Calculated properties

pristine TiN(100), bis(acetylacetonato)dicarbonylruthenium adsorbed on a full inhibitor layer of aniline (bound by aniline → C6H6N* + ½ H2; 4.5 per nm²), less one molecule per cell,, 1.78 nm² supercell, gas pressure 10 Pa | transition-state theory on r2SCAN+rVV10 (remark: not checked against measurements; with estimated vibrations) | log10 θ_eq of the intact molecule at 250 °C, neglecting reactions: -7.5
bare (111) face of rhodium, MoO2Cl2 adsorbed on a full inhibitor layer of aniline (bound by aniline → C6H6N* + ½ H2; 3.0 per nm²), 0.99 nm² supercell, gas pressure 10 Pa | transition-state theory on optB88-vdW//r2SCAN+rVV10 (remark: not checked against measurements; its electronic state is in doubt; r2SCAN+rVV10's magnetism here may be an artefact; with estimated vibrations) | log10 θ_eq of the intact molecule at 400 °C, neglecting reactions: -5.8
bare Ru(0001), dimethylbis(methylcyclopentadienyl)hafnium adsorbed, 1.57 nm² cell, gas at 10 Pa | transition-state theory on optB88-vdW//r2SCAN+rVV10 (remark: not checked against measurements; the adsorbed molecule has a nearly broken bond) | log10 θ_eq of the intact molecule at 250 °C, neglecting reactions: 0.0
hydroxylated monoclinic ZrO2(-111), with 4.5 bridging OH per nm², carrying the product of O-H* + Ru(EtCp)(NC4H4) → O-Ru(EtCp)* + pyrrole, H2 adsorbed, 1.33 nm² supercell, gas pressure 10 Pa | transition-state theory on optB88-vdW//r2SCAN+rVV10 (remark: not checked against measurements; the precursor's own reaction is doubtful) | log10 θ_eq of the intact molecule at 250 °C, neglecting reactions: -8.1